crystal; space group; system; theory; remark; result
MnRu2Li; R-3m; at 12 GPa; DFT (PBEsol); -; "lattice constant a 3.995 Å; lattice constant c 9.769 Å; density 9.740 g/cm³; mean distance to the nearest neighbour 2.442 Å; shortest distance from Mn to its first shell of neighbours 2.441 Å; longest distance from Mn to its first shell of neighbours 2.446 Å"
NbTaCo₃Ir; No. 160; -; HSE12; doubtful: it relaxed to a cell whose proportions differ from the given one's by over 8%; calculated band gap 0.00 eV
C₇H₁₁NO₄; No. 4; P = 4 GPa; r²SCAN+rVV10; -; hole mass (harmonic mean over directions) 2.088 m_e
Na2AlNiO4; P2/m; -; r2SCAN meta-GGA; not the ground state; mean distance from the Ni site to its 6 nearest neighbours 1.980 Å
ScAgSe₂; No. 166; -; rVV10; -; volume 22.7 Å³/atom
TiPt₃Cu₂; No. 65; -; HSE06 hybrid DFT; -; elastic Debye temperature 335.4 K
LuYAsSb; R3m; on the lattice of LaYAsSb; MACE-MPA-0 (machine-learned potential); -; "shear modulus (Hill average) 31.75 GPa; Young's modulus (Hill average) 75.76 GPa; elastic constant C11 79.13 GPa; elastic constant C12 19.67 GPa; elastic constant C13 22.38 GPa; elastic constant C33 83.66 GPa"
Sr₂RuSe₄; No. 139; -; MACE-MPA-0 (machine-learned potential); -; "shear modulus (Hill average) 10.53 GPa; Young's modulus (Hill average) 29.53 GPa; elastic constant C11 72.81 GPa; elastic constant C12 49.87 GPa; elastic constant C13 31.00 GPa; elastic constant C33 83.26 GPa"